r2SCAN+rVV10, against HSE06's band edges gives Sb on Te's site in KNdTe2 (R-3m) (remark: 4f levels left out) a defect's deepest level, from the nearer band edge of 0.69 eV and a dopant's acceptor level above the valence-band top of 0.69 eV.
r2SCAN+rVV10, against HSE06's band edges predicts that the point defect In_Sn in ThSnI6 (#163) has a defect's deepest level, from the nearer band edge of 0.98 eV and a defect's acceptor level, above the valence-band top of 0.98 eV.
r2SCAN, against HSE06's band edges predicts that interstitial H in LuCu3S3 (R-3) has a defect's deepest level, from the nearer band edge of 1.21 eV, a defect's donor level, below the conduction-band bottom of 1.28 eV and an interstitial hydrogen's acceptor level above the valence-band top of 1.21 eV.
r2SCAN+rVV10, against HSE06's band edges gives the point defect Na_Cd in thallium cadmium triiodide (#62) a defect's deepest level, from the nearer band edge of 0.46 eV, a defect's donor level, below the conduction-band bottom of 2.82 eV and a defect's acceptor level, above the valence-band top of 0.46 eV.
r2SCAN, against HSE06's band edges predicts that interstitial H in MgIn2S4 (Fd-3m) has a defect's deepest level, from the nearer band edge of 0.49 eV, an interstitial hydrogen's donor level below the conduction-band bottom of 0.49 eV and a defect's acceptor level, above the valence-band top of 2.26 eV.
r2SCAN+rVV10, against HSE06's band edges gives the point defect H_i in orthorhombic potassium thioantimonate a defect's deepest level, from the nearer band edge of 1.50 eV, a defect's donor level, below the conduction-band bottom of 1.50 eV and an interstitial hydrogen's acceptor level above the valence-band top of 1.94 eV.
r2SCAN, against HSE06's band edges predicts that the point defect H_i in AgMg2InTe4 (#31) has a defect's deepest level, from the nearer band edge of 0.86 eV, a defect's donor level, below the conduction-band bottom of 0.86 eV and a defect's acceptor level, above the valence-band top of 1.16 eV.
r2SCAN, against HSE06's band edges gives the point defect N_O in LiAg2PO4 (#82) a defect's deepest level, from the nearer band edge of 0.78 eV, a defect's donor level, below the conduction-band bottom of 2.06 eV and a dopant acceptor level above the valence-band top of 2.01 eV.
r2SCAN, against HSE06's band edges gives interstitial H in tetragonal Na3PS4 (P-421c) a defect's deepest level, from the nearer band edge of 1.35 eV, a defect's donor level, below the conduction-band bottom of 1.35 eV and an interstitial hydrogen's acceptor level above the valence-band top of 2.02 eV.
r2SCAN, against HSE06's band edges predicts that N on O's site in Rb3GaO3 (C2/m) has a defect's deepest level, from the nearer band edge of 1.59 eV, a defect's donor level, below the conduction-band bottom of 3.26 eV and a dopant's acceptor level above the valence-band top of 2.50 eV.
r2SCAN, against HSE06's band edges predicts that interstitial H in Y6TeO12 (R-3) has a defect's deepest level, from the nearer band edge of 1.37 eV and an interstitial hydrogen's donor level below the conduction-band bottom of 1.37 eV.
r2SCAN+rVV10, against HSE06's band edges predicts that the point defect H_i in Ca2BiI (#12) has a defect's deepest level, from the nearer band edge of 0.61 eV, a defect's donor level, below the conduction-band bottom of 0.97 eV and a defect's acceptor level, above the valence-band top of 0.61 eV.
r2SCAN+rVV10, against HSE06's band edges gives the point defect P_S in Cs2SiS3 (#12) a defect's deepest level, from the nearer band edge of 1.77 eV, a defect's donor level, below the conduction-band bottom of 2.93 eV and a dopant's acceptor level above the valence-band top of 1.77 eV.
r2SCAN, against HSE06's band edges gives the point defect Bi_Po in polonium dioxide (#225) a defect's deepest level, from the nearer band edge of 0.59 eV, a defect's donor level, below the conduction-band bottom of 1.99 eV and a dopant's acceptor level above the valence-band top of 0.59 eV.
r2SCAN, against HSE06's band edges predicts that the point defect H_i in DyCuS2 (#62) (remark: 4f levels left out) has a defect's deepest level, from the nearer band edge of 1.03 eV, a defect's donor level, below the conduction-band bottom of 1.03 eV and an interstitial hydrogen's acceptor level above the valence-band top of 1.55 eV.
r2SCAN, against HSE06's band edges gives Na on Hg's site in Hg3TeO6 (Ia-3) a defect's deepest level, from the nearer band edge of 0.87 eV and a dopant acceptor level above the valence-band top of 0.87 eV.
r2SCAN+rVV10, against HSE06's band edges predicts that the point defect H_i in indium sulfide iodide (#14) has a defect's deepest level, from the nearer band edge of 0.66 eV, a defect's donor level, below the conduction-band bottom of 0.66 eV and an interstitial hydrogen's acceptor level above the valence-band top of 2.24 eV.
r2SCAN+rVV10, against HSE06's band edges predicts that the point defect In_Sn in KSn2Cl5 (#140) has a defect's deepest level, from the nearer band edge of 1.75 eV, a defect's donor level, below the conduction-band bottom of 1.99 eV and a dopant's acceptor level above the valence-band top of 1.75 eV.